DFT results

compound, system, functional, remark, result
"silanol-terminated SiO2 (α-cristobalite, (101) face) with 4.9 single ≡Si–OH sites per nm²", "O atom (in C10H12HfLaO3; bonded to H and Hf; accepting an H bond from O) of the adsorbed product of the step Hf-O-H* + LaCp3 → Hf-O-La(C5H5)2* + CpH (earlier: HfCl4 binds at O-H and loses Cl as HCl, then H2O replaces the grafted group's Cl with OH, releasing HCl (three times)), coverage 0.61 per nm²", r²SCAN ΔSCF on r²SCAN+rVV10 geometries, "its lab check passed, but had no case like this; the product may have lower forms", "core-level O 1s binding energy (from the vacuum level of the adsorbate-free surface, calibrated to one measured line) 537.66 eV; core-level O 1s binding-energy shift (relative to the substrate's own line) -0.31 eV; initial-state part of the O 1s shift (relative to the substrate's own line) -0.19 eV; final-state (screening) part of the O 1s shift (relative to the substrate's own line) -0.12 eV"
hydroxylated (-111) face of monoclinic-phase HfO2 bearing 2.3 terminal and 2.3 bridging OH groups per square nanometer, "surface O atom (bonded to Hf, and to Hf of the adsorbate; accepting an H bond from O; level with the adsorbate-free surface's top heavy atom) beside the adsorbed product of the step O-Hf(NEtMe)3* + H2O → O-Hf(NEtMe)2(OH)* + HNEtMe (earlier: Hf(NEtMe)4 binds at O-H and loses NEtMe as HNEtMe), coverage 0.76 per nm²", PBEsol ΔSCF on r²SCAN+rVV10 geometries, "its lab check passed, but had no case like this; the product may have lower forms", "core-level O 1s binding energy (from the vacuum level of the adsorbate-free surface, calibrated to one measured line) 535.24 eV; core-level O 1s binding-energy shift (relative to the substrate's own line) -0.11 eV"
hydroxylated α-Al2O3(0001) surface with 15.3 bridging OH groups per nm², "O atom (in C12H27HfO3; bonded to C and Hf; accepting an H bond from O; O-C 1.42 Å, O-Hf 2.00 Å; one of 2 alike) of the adsorbed product of the step O-H* + Hf(OtBu)4 → O-Hf(OtBu)3* + tBuOH, coverage 0.73 per nm²", HSE06 ΔSCF on r²SCAN+rVV10 geometries, "its lab check passed, but had no case like this; the product may have lower forms", "core-level O 1s binding energy (from the vacuum level of the adsorbate-free surface, calibrated to one measured line) 534.72 eV; core-level O 1s binding-energy shift (relative to the substrate's own line) 0.57 eV"
Ru(0001) surface with a 1/4 ML p(2×2) oxygen adlayer in hcp hollow sites, "surface O atom (bonded to 3 Ru, and to Ga of the adsorbate; level with the adsorbate-free surface's top heavy atom) beside intact adsorbed GaEt3, coverage 0.99 per nm²", r²SCAN ΔSCF on r²SCAN+rVV10 geometries, "its lab check passed, but had no case like this; at best metastable, as a reacted form is lower", "core-level O 1s binding energy (from the Fermi level, calibrated to one measured line) 530.53 eV"